First-principles data

compound; space group; theory; remark; energy of mixing from Pb3S2Se and Sn3S2Se in the I4/mmm structure [meV/atom]
Sn5PbS4Se2; Amm2, orthorhombic; HSE06 hybrid DFT; doubtful: it includes the strain energy of another functional's geometry; 0.964